{"compound": "the reaction Ru(C6H6)(tmm)* → Ru(cyclo[CCHCHCHCHCH])(tmm)* + H* on Ru(0001) precovered with 3.1 tmm per nm²", "system": "1.59 nm² cell, tmm: trimethylenemethane", "method": "r2SCAN+rVV10//rev-vdW-DF2", "remark": "the same calculation in rev-vdW-DF2 missed its lab check on clean surfaces' barriers; the barrier may be too high, as the path starts above the reactants' lowest state; it binds differently on the clean surface", "energy of the transition state less that on the clean surface, both relative to the gas [eV]": 2.37}
{"compound": "the reaction NiCp(NO)* → Ni(Cp)* + NO* on Ni-terminated δ-Ni2Si(100) (axes b < a < c) precovered with 5.7 CH3 per nm²", "system": "1.05 nm² cell", "method": "RPBE//rev-vdW-DF2", "remark": "the layer rearranges into a higher form than its reference, and a lower one may exist; DFT didn't follow the whole path; it binds differently on the clean surface", "energy of the transition state less that on the clean surface, both relative to the gas [eV]": 1.85}
{"compound": "reaction Ti(CH3)2Cp2* → Ti(cyclo[CCHCHCHCH])(CH3)2(Cp)* + H* on Si-terminated C54-TiSi2(111) precovered with 7.7 CH3 per nm²", "system": "1.82 nm² surface supercell", "method": "optB88-vdW//rev-vdW-DF2", "remark": "the same calculation in rev-vdW-DF2 missed its lab check on clean surfaces' barriers; the surface itself rearranges; the clean surface was searched harder than the layer", "energy of the transition state less that on the clean surface, both relative to the gas [eV]": 1.72}
{"compound": "reaction Rh(EtCp)(cod)* → Rh(cyclo[CH2CH2CHCHCH2CHCHCH])(EtCp)* + H* on Rh(111) precovered with 7.6 O per nm²", "system": "1.57 nm² cell, cod: 1,5-cyclooctadiene", "method": "r2SCAN+rVV10//rev-vdW-DF2", "remark": "the same calculation in rev-vdW-DF2 missed its lab check on clean surfaces' barriers; the layer has a lower arrangement that the search missed; the layer rearranges into a higher form than its reference, and a lower one may exist; the search may have missed a lower arrangement of the layer; the slab's lower magnetic state isn't used; it binds differently on the clean surface", "energy of the transition state less that on the clean surface, both relative to the gas [eV]": 0.51}